Calculated properties

KClF2 (R-3m) by SevenNet-l3i5 (machine-learned potential) → incompressibility 21 GPa
Mg2Sb2O7 (C2/m) by PBEsol → incompressibility 90 GPa
InB2P2Sb (P3m1) by PBEsol → incompressibility 91 GPa
MgGe2 (R-3m) by PET-OMAD-S (machine-learned potential) → incompressibility 55 GPa